Calculations on the band of the symmetric C-H stretch of CH3 bonded to Si (2 modes per cell) at the reacting site before the step O-H* + SiMe3(NMe2) → O-SiMe3* + HNMe2 on α-cristobalite SiO2(101) with a trimethylsiloxy grafting density of 2.4 nm⁻² and 2.4 OH groups per nm² (cell area 1.6 nm²) with r²SCAN+rVV10 (remark: one of several forms of this termination) yield a mean length of the stretching bonds of 1.095 Å and a Cartesian force constant between the bond's two atoms (along the bond) of 30.0 eV/Å².